First-principles data

Within r²SCAN, Mg4RhPt [C2/m] is found to have an elastic stiffness C46 of 2.6 GPa.

Within r²SCAN, CrPd2Pt8 [#12] is found to have an elastic stiffness C11 of 323 GPa, an elastic stiffness C12 of 213 GPa, an elastic stiffness C13 of 175 GPa, an elastic stiffness C22 of 317 GPa, an elastic stiffness C23 of 204 GPa and an elastic stiffness C33 of 339 GPa.